First-principles data

compound & space group & method & result \\
\hline
Al$_{5}$PSb$_{4}$ & #160 & PET-OMat-S (machine-learned potential) & G$_{VRH}$ 29.35 GPa; polycrystalline Young's modulus (Hill) 74.30 GPa; C11 95.62 GPa; C12 33.80 GPa; C13 27.27 GPa; C33 107.9 GPa \\
Zn$_{3}$AuRh$_{2}$ & #65 & DFT-PBEsol & calculated electronic band gap 0.0 eV \\